With r2SCAN, we obtain for Mg on Zn's site next to a vacancy of Zn in InGaZnO4 [P2/m] (an ordered alloy) (remark: the host may rearrange around Mg_Zn–v_Zn(+1); a lower state of Mg_Zn–v_Zn(+1) may be missing) a (2-/+) level relative to the valence band maximum of 0.22 eV.

Calculations on Si on As's site next to Si on As's site in zinc-blende GaAs [F-43m] with HSE06 (remark: shallow levels aren't counted) yield a maximum stable defect charge q of 0 e and a most negative thermodynamically stable charge state of -2 e.